Within TASK, V_O near the SiO₂/relaxed Si₀.₂₅Ge₀.₇₅(001) interface (z = 4.4 Å into a-SiO₂ (z = 0 at interface 2), bonding neighbors: 2 Si) (remark: one site in one model; shallow levels aren't counted) is found to have a charge state with the lowest formation energy at every Fermi level in the Si₀.₂₅Ge₀.₇₅ gap of 0.00 e.